Task: estimate the LAK on r2SCAN geometries result for a Ga atom (with a share of the trapped electrons; neighbours O at 1.87, 1.93 and 1.98 Å; nearest metal Zn at 2.39 Å; 4.47 Å from the defect) at interstitial H (charge -1; as a hydroxyl; nearest metals Ga at 2.4 Å, Zn at 2.5 Å, Zn at 2.6 Å, In at 2.7 Å and In at 2.8 Å) in InGaZnO4 quenched into the amorphous state at 3 K ps⁻¹ (remark: such values missed their lab check; a learned potential made the glass; metals trap two of the electrons, and in HSE06 such forms are almost never as stable as charge +1; includes a lasting rearrangement of the glass).
Answer: ⁷¹Ga quadrupolar coupling constant C_Q -22.7 MHz and quadrupole asymmetry parameter η 0.65